Simulation summary

Formula & Symmetry & Case & Functional & Remark & Result \\
\hline
wurtzite-type Al$_{0.83}$Sc$_{0.17}$N with charge-balanced vacancy concentrations of 2.08% on the cation sublattice and 2.08% on the N sublattice & - & no applied stress, one quasirandom Al$_{39}$Sc$_{8}$N$_{47}$ supercell, lowest-energy route found for polarity inversion of 48 f.u., path unconstrained & HSE06 on r2SCAN+rVV10 geometries & - & computed band-gap energy (at the transition state) 2.22 eV \\
bare Cu(111) & - & F atom (in F3Ge; bonded to Ge) of reacted GeF4 (split into F3Ge (on Cu) and F (on Cu)), coverage 1.14 per nm² & r2SCAN on r2SCAN+rVV10 geometries & other products may be lower & ground-state q$_{Bader}$(F) -0.69 e; q$_{Bader}$(F) with the core hole (hole charge included) 0.00 e; change in adsorbate Bader electron population from the ground state to the core-hole state (overestimates electron transfer) 0.57 \\
amorphous SiO$_{2}$ with a surface OH density of 4.1 nm⁻² & - & band of the Si-O stretch of OH bonded to Si (mixed with the motion of the slab's own bonds; the higher in wavenumber of 2 such; one mode per cell) at the reacting site before the step O-H* + SiHCl3 → O-SiHCl2* + HCl, cell area 1.5 nm² & DFT (PBEsol) & one small patch, and a learned potential made the glass & d$_{avg}$ of the bonds involved in the stretching mode 1.629 angstrom \\
3C-SiC & F-43m & W migration by the interstitial mechanism, path: the lowest for long-range travel, charge +1 & r2SCAN meta-GGA & not checked against measurements & migration energy barrier 1.39 eV; pressure derivative of the migration barrier, dE_m/dP -2.6 Å3; minimum ∂E$_{m}$/∂ε$_{biax}$ over orientations, (001) plane, tensile strain positive 22 meV/%; maximum ∂E$_{m}$/∂ε$_{biax}$ over orientations, (001) plane, tensile strain positive 103 meV/%; smallest signed change in migration barrier per unit tensile strain over all orientations, uniaxial stress along [110] -9 meV/%; highest change in migration barrier per unit tensile strain over all orientations, uniaxial stress along [110] 65 meV/% \\
a-InGaZnO (In:Ga:Zn = 1:2:1) & - & O atom (bonded to 2 Ga and 1 Zn; 2.87 Å from the defect) at an O vacancy (charge 0; the missing O was bonded to 1 In and 2 Ga; nearest metals Ga at 1.4 Å, In at 1.7 Å, Ga at 2.9 Å, Zn at 3.3 Å and Ga at 3.4 Å) & LAK on r2SCAN geometries & such values missed their lab check; a learned potential made the glass & NQCC C_Q for ¹⁷O 3.83 MHz \\
titanium & P6$_{3}$/mmc & γ-line for a rigid shift of 1/3[-1-123] on the (11-22) plane & r2SCAN meta-GGA & not checked against measurements; this method probably overstates the magnetism & γ$_{us}$ (normal and lateral relaxation) 875 mJ/m²; position of the unstable stacking fault as a fraction of the slip vector (normal and lateral relaxation) 0.69 \\
*MoO$_{2}$Cl$_{2}$ + *B → *MoO$_{2}$Cl + *BCl on Mo(110) & - & - & RPBE//rev-vdW-DF2 & - & transition-state energy relative to the separately adsorbed reactants 0.93 eV \\
SiO$_{2}$/Si(111) stack & - & O atom (bonded to 2 Si at 1.60 to 1.66 Å with an angle of 150°; 3.7 Å from the defect's centre; 0.9 Å into the amorphous SiO2 from the interface) at a Si dangling bond (backed by three Si, a centre of the Pb family) (charge -1; 0.3 Å into the Si from the interface) in a stack & HSE06 hybrid DFT & one small model of the interface & O IAO charge (ground state) -0.90 e \\
a-InGaZnO (In:Ga:Zn = 1:1:2) & - & O atom (of those within 4 Å) whose 1s level changes most at interstitial H (charge -1) & HSE06 on r2SCAN geometries & such values missed their lab check; a learned potential made the glass; some sites include a lasting rearrangement of the glass; most sites probably have a lower form & ¹⁷O C_Q magnitude (mean of 21 sites) 3.14 MHz; lower end of the range of ¹⁷O C_Q magnitudes across 21 sites 1.16 MHz; upper end of the range of ¹⁷O C_Q magnitudes across 21 sites 5.01 MHz; site-to-site variation in the absolute ¹⁷O quadrupole coupling constant C_Q (1σ, 21 sites) 0.95 MHz; average magnitude of C_Q = e²qQ/h for ¹⁷O over the 5 sites with a bonding environment of 2 In and 2 Zn 2.70 MHz; size of the quadrupole coupling C_Q of ¹⁷O (mean over the 4 sites where it's bonded to 1 In, 1 Ga and 2 Zn) 3.10 MHz \\
the product complex of the gas-phase ligand exchange Al(C2H5)3 + AlH3 → AlH(C2H5)2 + AlH2(C2H5) & - & singlet & PW6B95-D3(BJ)//ωB97X-D3(BJ) & not checked against measurements & H$_{rel}$ (298 K, separated reactants as zero) -151.4 kJ mol⁻¹ \\
clean α-Al$_{2}$O$_{3}$(0001) surface & - & surface Al atom (bonded to 3 O, and to Cl of the adsorbate; 0.5 Å above the adsorbate-free surface's top heavy atom) beside the adsorbed product of the step SiMe3Cl → SiMe3* + Cl*, θ = 0.73 nm⁻² & HSE06 ΔSCF on r2SCAN+rVV10 geometries & its lab check passed, but had no case like this; its calibration, in a metal, may not carry over; the product may have lower forms & Al 2p3/2 XPS binding energy referred to the vacuum level of the surface before adsorption and calibrated to a single measured peak 77.82 eV \\
V_O defect in amorphous In-Ga-Zn oxide, In/Ga/Zn = 5/1/6 & - & mean value over the sites & DD-PBE0 & a learned potential made the glass; may be too deep; leaves out levels buried in the valence band, so may be too shallow; some of its traps are shallow in r2SCAN, and may ionise in a larger cell & filled Kohn-Sham defect level relative to the conduction band minimum, charge 0 -1.68 eV \\
an isolated pair of neutral Co and Cd atoms & - & lowest electronic state found, head-on collision, by centre-of-mass energy & scalar-relativistic PBE0 & not checked against measurements & minimum internuclear distance at a collision energy of 1 eV 2.064 angstrom; minimum internuclear distance at a collision energy of 3 eV 1.881 angstrom; minimum internuclear distance at a collision energy of 10 eV 1.628 angstrom; minimum internuclear distance at a collision energy of 30 eV 1.373 angstrom; minimum internuclear distance at a collision energy of 100 eV 1.087 angstrom; minimum internuclear distance at a collision energy of 300 eV 0.836 angstrom \\
bare amorphous InGaZnO4 & - & surface Zn atom (bonded to 3 O, and to O of the adsorbate; 1.6 Å below the adsorbate-free surface's top heavy atom) beside intact adsorbed EtOH, coverage 0.86 per nm² & PBEsol ΔSCF on r2SCAN+rVV10 geometries & its lab check passed, but had no case like this; one small patch, and a learned potential made the glass & E$_{B}$(Zn 2p3/2) − E$_{B}$(substrate Zn 2p3/2) 0.35 eV \\
TiSi$_{2}$(001) (Strukturbericht C54, clean surface) & - & Cl atom (bonded to Si; Cl-Si 2.05 Å; one of 2 alike) of intact adsorbed Si2Cl6, θ = 0.64 nm⁻² & r2SCAN ΔSCF on r2SCAN+rVV10 geometries & not checked against measurements; the thin slab distorts; the surface is metastable, as it has a lower form; partly dissociated, with a bond stretched by over 18%; at best metastable, as a reacted form is lower; a bond of the surface opens; a charge-transfer final state, so the main line may lie higher & Cl 2p3/2 BE shift (after adding the work function of the surface without adsorbates, reference: Cl attached to Si in Si$_{2}$Cl$_{6}$ vapor) -2.78 eV; final-state component ΔE$_{final}$ of the Cl 2p3/2 shift from Cl bonded to Si in Si$_{2}$Cl$_{6}$ gas, after addition of the work function of the surface without adsorbate -1.79 eV \\
H-transfer step from adsorbed CH$_{3}$CHCH$_{2}$ to the Ni(111) surface, CH$_{3}$CHCH$_{2}$* → CH$_{3}$CHCH* + H* & - & - & harmonic transition-state theory on RPBE//rev-vdW-DF2 & - & log10 of the forward rate constant in s⁻¹ at 200 °C 8.0; log10 of the forward rate constant in s⁻¹ at 300 °C 8.9; log10 of the forward rate constant in s⁻¹ at 400 °C 9.6; log10 of the reverse reaction rate per site in s⁻¹ at unit coverages and 300 °C 8.0; log10 of the reaction probability per incident gas molecule at 300 °C -8.2 \\